Task: estimate the PBEsol result for monoclinic Ta$_4$PdCo$_2$Se$_{12}$ in C2/m (r2SCAN structure, axes b < a < c) (remark: without dispersion, so weakly bound layers or chains may lie too far apart; its Fermi surface is small, so slight doping could change this greatly).
Answer: average Fermi velocity 4.66 ×10⁵ m/s

Task: estimate the LAK result for orthorhombic Pd$_2$Lu$_7$Te$_2$ in Imm2 (r2SCAN structure, axes a < c < b).
Answer: average Fermi velocity 2.78 ×10⁵ m/s